Simulation summary

Calculations on one H2 molecule in organosilicate glass (SiCOH) with one methyl group to each Si (modelled as Si22C22O33H66) (at one cell's bottleneck, centred 1.32 Å from the nearest atom of the undisturbed glass, closest contact H to H 2.02 Å) with r2SCAN+rVV10 (remark: the glass is a bond-switching model) yield a jump distance of 5.5 Å, a max. net displacement of a matrix atom in the diffusion jump of 1.6 Å, an energy barrier for that single jump from its higher-energy side at coarser settings of 0.28 eV and an energy barrier for that single jump from its lower-energy side at coarser settings of 0.35 eV.
With r2SCAN+rVV10, we obtain for one Kr atom in a-SiN:H with 20 at.% H (Si44N62H26 model) (at the bottleneck of one cell, in a ring of 6 Si and 6 N atoms, centered 0.92 Å from the nearest atom of the unperturbed glass, shortest contact Kr–H 2.26 Å) (remark: the glass is a bond-switching model) a jump distance of 5.6 Å, a max. net displacement of a matrix atom in the diffusion jump of 1.4 Å, an energy barrier for that single jump from its higher-energy side at coarser settings of 2.19 eV and an energy barrier for that single jump from its lower-energy side at coarser settings of 4.23 eV.
With r2SCAN+rVV10, we obtain for one Xe atom in a-SiO2 (at the bottleneck of one simulation cell, within a ring of 9 Si and 9 O, centered 2.59 Å from the nearest atom of the unperturbed glass, shortest contact Xe···O 2.93 Å) (remark: a learned potential made the glass) a jump distance of 8.8 Å, a max. net displacement of a matrix atom in the diffusion jump of 0.4 Å, an energy barrier for that single jump from its higher-energy side at coarser settings of 0.78 eV and an energy barrier for that single jump from its lower-energy side at coarser settings of 1.09 eV.
Calculations on one H2 molecule in porous low-k organosilicate glass (SiCOH) with two methyl groups per three Si atoms (simulated as Si27C18O45H54) (closest guest–host pair H···H at 2.83 Å, in one cell's bottleneck centred 2.78 Å from the nearest atom of the glass without the guest) with r2SCAN+rVV10 (remark: the glass is a bond-switching model; a lower path may be missing) yield a jump distance of 2.9 Å, a max. net displacement of a matrix atom in the diffusion jump of 0.1 Å, an energy barrier for that single jump from its higher-energy side at coarser settings of 0.01 eV and an energy barrier for that single jump from its lower-energy side at coarser settings of 0.03 eV.